LaMn4Al8 (I4/mmm), neutral Al-on-Mn antisite, 26-atom cell, from the pure elements | MACE-MPA-0 (machine-learned potential) (remark: not the ground state) | formation enthalpy 0.1 eV
HfZr2TiN4 (P3m1), neutral N vacancy (next to 2 N, 3 Ti and 3 Zr), 32 atoms per supercell, pure elements as reference | DFT-r2SCAN | formation enthalpy 3.3 eV
Cd3Hg2ZnS6 (P3m1), neutral S vacancy (next to 3 Cd and 1 Hg), cell size N_atoms = 48 | DFT-PBEsol | computed widest DOS gap near the Fermi level EF 0.594 eV | computed highest occupied to lowest unoccupied eigenvalue gap 0.594 eV
Ca3Pt4Zn7 (P-1), Al incorporated on the Zn sublattice (next to 3 Pt and 5 Zn), sublattice concentration 1/14 | vdW-DF2 | D(E) averaged from about 0.4 eV below to about 0.4 eV above EF 0.391 states/eV per atom
Ti2VCN2 (I4mm), neutral C vacancy, 30-atom cell | vdW-DF2 | D(E) averaged from about 0.4 eV below to about 0.4 eV above EF 0.550 states/eV per atom
NaCl-type GaTe, Co incorporated on the Ga sublattice, sublattice concentration 1/16 | MACE-MPA-0 (machine-learned potential) (remark: doubtful) | substitutional energy 1.0 eV
Ni2AuAgSn4 (C2/m), (010) slab, 4.1 Å thick film | DFT-HSE06 (remark: doubtful: it includes the strain energy of another functional's geometry) | surface energy 0.9 J/m²
Sc3In2Al3N8 (P3m1), neutral N vacancy (next to 3 Al and 1 In), 48-atom cell | DFT-HSE06 | computed widest DOS gap near the Fermi level EF 1.846 eV | computed highest occupied to lowest unoccupied eigenvalue gap 0.000 eV | total magnetic moment per cell 1 μ_B | highest spin magnetic moment among all atomic sites 0.051 μ_B